Simulation summary

hybrid DFT (HSE06) predicts that Ga_{i} diffusion in wurtzite zinc(II) oxide (triply positive) (remark: In r2SCAN a form with the displaced host atom further from the guest, or the host further rearranged, lies up to 0.3 eV below the lowest compact form; this method missed its lab check) has a migration barrier (within the (0 0 1) plane) of 1.40 eV.